Relaxed structures from a DFT study of N2O adsorbed on fluorinated rutile SnO2(110), with 4.7 terminal F and 4.7 bridging F per nm²

They can include metastable forms and reference structures, such as a clean host or a free molecule. Learned potentials proposed many of the starting structures, and made any amorphous part.

A slab (F24N2O85Sn48), relaxed in r2SCAN+rVV10 with the first 78 atoms held:
159
Lattice="11.7086 0 0 4.0184 10.9974 0 0 0 31" pbc="T T F"
F 2.622 1.834 5.001
F 5.241 3.667 5.001
F 7.865 5.499 5.001
F 10.487 7.33 5.001
F 13.108 9.16 5.001
F 4.019 10.996 5
F 7.162 0.92 5.77
F 9.783 2.751 5.77
F 12.404 4.586 5.769
F 3.317 6.419 5.77
F 5.939 8.251 5.77
F 8.559 10.085 5.769
Sn 11.705 0.003 6.897
Sn 2.618 1.837 6.897
Sn 5.239 3.67 6.898
Sn 7.86 5.502 6.898
Sn 10.481 7.336 6.897
Sn 13.102 9.168 6.897
O 9.626 0.186 7.003
O 4.697 1.655 7.011
O 12.247 2.019 7.004
O 7.318 3.487 7.01
O 3.159 3.853 7.006
O 9.939 5.321 7.011
O 5.781 5.686 7.006
O 12.559 7.154 7.012
O 8.402 7.519 7.005
O 3.473 8.987 7.01
O 11.023 9.352 7.005
O 6.094 10.82 7.011
Sn 5.851 0.004 7.1
Sn 8.472 1.837 7.101
Sn 11.093 3.67 7.098
Sn 13.714 5.503 7.1
Sn 4.627 7.336 7.1
Sn 7.248 9.169 7.099
O 7.161 0.921 8.353
O 9.782 2.755 8.352
O 12.402 4.587 8.352
O 3.316 6.42 8.352
O 5.937 8.254 8.352
O 8.558 10.087 8.352
O 11.704 0.006 8.982
O 2.617 1.838 8.983
O 5.239 3.671 8.984
O 7.86 5.503 8.984
O 10.481 7.336 8.983
O 13.102 9.17 8.983
Sn 1.308 0.92 10.277
Sn 3.929 2.753 10.277
Sn 6.55 4.586 10.278
Sn 9.171 6.419 10.278
Sn 11.792 8.252 10.277
Sn 14.413 10.085 10.277
O 9.217 0.771 10.363
Sn 7.162 0.921 10.416
O 5.106 1.071 10.364
O 11.839 2.604 10.364
Sn 9.783 2.753 10.415
O 7.727 2.903 10.363
O 2.751 4.437 10.364
Sn 12.404 4.586 10.414
O 10.348 4.736 10.364
O 5.373 6.27 10.362
Sn 3.317 6.42 10.415
O 12.969 6.569 10.362
O 7.994 8.103 10.363
Sn 5.938 8.252 10.415
O 3.882 8.402 10.363
O 10.614 9.936 10.362
Sn 8.559 10.085 10.415
O 6.503 10.235 10.362
O 11.706 0.004 11.594
O 2.618 1.837 11.595
O 5.239 3.671 11.595
O 7.86 5.504 11.595
O 10.482 7.336 11.595
O 13.102 9.169 11.594
O 7.161 0.923 12.453
O 9.783 2.755 12.453
O 12.404 4.587 12.453
O 3.317 6.42 12.453
O 5.937 8.253 12.453
O 8.557 10.087 12.453
Sn 11.705 0.005 13.63
Sn 2.618 1.838 13.632
Sn 5.239 3.671 13.632
Sn 7.86 5.504 13.631
Sn 10.483 7.338 13.635
Sn 13.101 9.169 13.634
O 9.649 0.153 13.684
O 4.674 1.688 13.685
O 12.271 1.987 13.683
O 7.295 3.521 13.685
O 3.183 3.82 13.684
O 9.916 5.355 13.688
O 5.804 5.653 13.684
O 12.538 7.187 13.682
O 8.426 7.486 13.685
O 3.449 9.02 13.688
O 11.046 9.32 13.679
O 6.071 10.853 13.685
Sn 5.851 0.005 13.769
Sn 8.473 1.838 13.77
Sn 11.094 3.671 13.771
Sn 13.714 5.503 13.77
Sn 4.627 7.336 13.772
Sn 7.248 9.169 13.77
O 7.162 0.92 15.063
O 9.784 2.751 15.064
O 12.405 4.587 15.065
O 3.316 6.419 15.065
O 5.94 8.251 15.064
O 8.56 10.085 15.063
O 11.705 0.009 15.692
O 2.618 1.839 15.695
O 5.239 3.671 15.695
O 7.857 5.506 15.693
O 10.485 7.345 15.698
O 13.093 9.169 15.698
Sn 1.307 0.922 16.947
Sn 3.927 2.756 16.947
Sn 6.549 4.588 16.948
Sn 9.172 6.419 16.94
Sn 14.414 10.085 16.939
O 9.238 0.738 17.045
O 5.082 1.104 17.038
O 11.862 2.571 17.043
O 7.704 2.937 17.036
O 2.774 4.406 17.043
O 10.324 4.766 17.034
O 5.396 6.237 17.043
O 12.945 6.604 17.045
O 8.018 8.073 17.046
Sn 11.79 8.256 16.971
O 3.862 8.435 17.033
O 6.479 10.268 17.037
Sn 7.161 0.924 17.147
Sn 9.783 2.753 17.15
Sn 5.938 8.252 17.15
O 10.635 9.907 17.053
Sn 8.556 10.088 17.147
Sn 12.402 4.589 17.151
Sn 3.316 6.422 17.151
F 11.705 0.003 18.273
F 2.619 1.837 18.277
F 5.24 3.669 18.277
F 7.862 5.503 18.273
F 10.477 7.312 18.275
F 13.127 9.166 18.274
F 7.147 0.952 19.048
F 9.778 2.753 19.047
F 12.4 4.584 19.048
F 3.32 6.424 19.048
F 5.94 8.258 19.047
F 8.535 10.112 19.048
O 11.111 9.221 20.258
N 10.576 9.997 20.972
N 10.072 10.729 21.657
